According to r²SCAN, LaAg2 (Cmcm) has a DOS at EF of 0.56 per eV per atom.